First-principles data

At the HSE06 level, Ba2MgAs2 in No. 36 shows a calculated band gap of 1.52 eV. According to HSE06, Zr3AuN in No. 221 (remark: without LO-TO splitting) has a top zone-centre optical mode of 583 1/cm. According to SCAN+rVV10, LiRhPdZn in No. 216 has a volume of 12.9 Å³/atom. According to WC, CaSnTi2O6 in No. 38 has a volume of 12.5 Å³/atom. At the r2SCAN level, MnCo2Al in No. 225 ((001) plane strained biaxially by +1.6%) shows a volume of 11.5 Å³/atom. At the PET-OMat-S (machine-learned potential) level, In5AlN3P3 in P3m1 (+1.8% shear strain between [0001] and [1-100]) shows an E_strain of 0.597 meV/atom and a shear stress σs of 0.542 GPa. At the PBEsol level, CaInCl3 in No. 63 shows a lowest ω_opt(Γ) (< 0 if imaginary) of 30.42 1/cm, a mean electronic dielectric constant ε∞ of 3.873 and a direction-averaged n(0) of 1.968. At the LDA (VWN) level, Ca2HgNAs in P4/mmm (on the lattice of Ca2HgNSb) shows an electronic density of states near the Fermi level (within about 0.2 eV) of 0.308 states/eV per atom. According to GW (G0W0 from HSE06), SrGe2Br6 in No. 12 has a calculated band gap of 4.03 eV. At the PBEsol level, Mg2NiAu in No. 225 (remark: without LO-TO splitting) shows a top zone-centre optical mode of 296 1/cm. At the MACE-MPA-0 (machine-learned potential) level, TiMnRhPb in No. 216 shows a Voigt–Reuss–Hill shear modulus of 35.78 GPa, an E_VRH of 97.70 GPa, a second-order elastic constant C11 of 136.1 GPa, a second-order elastic constant C12 of 113.0 GPa, a second-order elastic constant C44 of 72.78 GPa and a ν (Hill average) of 0.365. At the r2SCAN level, ZnAgCu in No. 107 shows a phonon-induced electrical resistivity parallel to the basal plane at 300 K of 4.378 μΩ-cm, a c-axis resistivity due to electron-phonon scattering at 300 K of 5.958 μΩ-cm, a λep of 0.317 and an electronic MFP λe (T = 300 K) of 17.33 nm.